Calculated properties

VMnFeCo in F-43m, (110) surface, 4.0 Å film; PBEsol (remark: doubtful); magnetic moment per atom 1.12 μB per atom
MoMn2B4 in Immm, (100) surface, 4.5 Å film; HSE06; magnetic moment per atom 0.81 μB per atom
Hf5Mn4Fe in P4/mmm; r2SCAN; magnetic moment per atom 0.99 μB per atom
Mn2Fe2PtNi in Amm2; HSE12s; magnetic moment per atom 2.54 μB per atom
(10-10) Ba2RhNi2 surface in R-3m, 3.7 Å thick; PBEsol (remark: doubtful: a label or description may not fit the structure that was computed); magnetic moment per atom 0.08 μB per atom
IrCo3 in P-6m2; PBEsol; magnetic moment per atom 1.24 μB per atom
(0001) Fe3Ni surface in R-3m, 6.5 Å thick; r2SCAN; magnetic moment per atom 2.38 μB per atom
Co3PtPd2 in C2/m; PBEsol; magnetic moment per atom 1.07 μB per atom
(100) Fe2NiAs surface in I4/mmm, 7.0 Å thick; r2SCAN; magnetic moment per atom 1.54 μB per atom
RhPdNiAl in F-43m; HSE12s (remark: doubtful: the run may have ended in a false, metastable or unconverged electronic or spin state); magnetic moment per atom 0.36 μB per atom
Co3Cu in R-3m, (11-20) surface, 7.4 Å film; HSE06 (remark: doubtful: the cells may be in different spin or electronic states, so their differences needn't come from the stated change); magnetic moment per atom 1.50 μB per atom
Ba2MnN4 in Fmmm; N12 (remark: doubtful); magnetic moment per atom 0.13 μB per atom
UCuGe in P-6m2; r2SCAN; magnetic moment per atom 0.99 μB per atom
(100) YFe2Ge2 surface in I4/mmm, 5.9 Å thick; PBEsol; magnetic moment per atom 0.71 μB per atom
Cs2AuMnBr6 in I4/mmm, (100) surface, 11.6 Å film; PBEsol; magnetic moment per atom 0.40 μB per atom
(010) Co2PtNi3 surface in Amm2, 6.4 Å thick; HSEsol (remark: doubtful: the run may have ended in a false, metastable or unconverged electronic or spin state); magnetic moment per atom 1.19 μB per atom
HfTiFeIr in F-43m; OFR2; magnetic moment per atom 0.23 μB per atom
Sr2FeO3 in Immm; r2SCAN; magnetic moment per atom 0.67 μB per atom
CoPt5 in P4/mmm, (101) surface, 10.6 Å film; LDA; magnetic moment per atom 0.48 μB per atom
FeN4 (iron tetranitride) in P-1; PBEsol+SOC; magnetic moment per atom 0.02 μB per atom
L21 PrAu2In; MS0; magnetic moment per atom 0.58 μB per atom
ZrMnZn2Cu2 in Imm2; PBEsol; magnetic moment per atom 0.48 μB per atom
CoAg2Cu in R3m, (11-20) surface, 5.4 Å film; PBEsol; magnetic moment per atom 0.44 μB per atom
HoPO4 in I41/amd, (110) surface, 9.8 Å film; HSE06; magnetic moment per atom 0.67 μB per atom
Hf2Zr2VSe10 in C2/m, freestanding sheet, 1 monolayer; optB88-vdW; magnetic moment per atom 0.08 μB per atom
MnRhNiAl in F-43m; r2SCAN; magnetic moment per atom 1.23 μB per atom
(101) Ti4RhCo surface in P4/mmm, 11.4 Å thick; LDA; magnetic moment per atom 0.00 μB per atom
(100) Sr2CuCrO3S surface in P4/nmm, 9.7 Å thick; r2SCAN; magnetic moment per atom 0.38 μB per atom
Sr2FeReO6 in I4/m, (100) surface, 8.3 Å film; r2SCAN (remark: doubtful); magnetic moment per atom 0.43 μB per atom
(311) CrIr3 surface in Pm-3m, 6.8 Å thick; r2SCAN+rVV10; magnetic moment per atom 0.55 μB per atom
FeCoNi, (001) thin film, film thickness ~11 Å, plane indexed on the ordered lattice, Mn replacing the outermost Fe atoms; HSE06; magnetic moment per atom 2.01 μB per atom
(110) Y2NiF8 surface in C2/m, 11.0 Å thick; HSEsol; magnetic moment per atom 0.18 μB per atom